Computed values

Within PBEsol on r2SCAN+rVV10 geometries, perovskite CaTiO3 with 1 substitutional W_Ti and 1 V_Ca in 8 formula units (lowest arrangement found, stress-free, space group P1, pseudocubic axes a ≤ b ≤ c) (remark: not checked against measurements) is found to have a ⟨Z*_aa⟩ of Ca of 2.44 e, an average Born dynamical charge of Ca along b of 2.43 e, a mean cc component of the Born effective charge tensor of Ca of 2.48 e, a ⟨Z*_aa⟩ of Ti of 6.95 e, an average Born dynamical charge of Ti along b of 6.76 e and a mean cc component of the Born effective charge tensor of Ti of 6.88 e.